formula; system; method; remark; result
T-phase (P42/nmc) HfO2 (100) film with 8 layers of metal ions and vacuum on both sides; indexed on a 3.6 × 3.6 × 5.2 Å cell, at +3% biaxial strain, bare; one-shot HSE06 on r2SCAN+rVV10 orbitals and geometries; "not checked against measurements; the film left that phase as it relaxed, and what it became depends on the search"; "excess energy per surface area (mean of both faces, relative to the equally strained crystal) 1.185 J/m²; energy relative to the bulk monoclinic (P21/c) phase without strain 559.3 meV per cation"
substrate-free ZrO2 film with a thickness of 5 cation layers, cut parallel to the (011) plane of the polar Pca21 crystal; polar axis c, bare; LDA on r2SCAN+rVV10 geometries; "not checked against measurements; includes the effect of the field from its faces' net charge; it may have no barrier to the lower form; only metastable"; "excess energy per surface area (mean of both faces, relative to the crystal) 1.831 J/m²; energy relative to the bulk monoclinic (P21/c) phase 905.0 meV per cation"
M-phase (P21/c) Hf0.5Zr0.5O2 (111) film with 2 layers of metal ions and vacuum on both sides; Hf and Zr in alternate planes, in-plane lattice relaxed, with areas as cut, bare; PBEsol on r2SCAN+rVV10 geometries; "not checked against measurements; the film left that phase as it relaxed, and what it became depends on the search"; "excess energy per surface area (mean of both faces, relative to the crystal) 0.869 J/m²; energy relative to the bulk monoclinic (P21/c) phase 664.3 meV per cation; magnitude of the difference between its faces' vacuum levels 0.00 eV"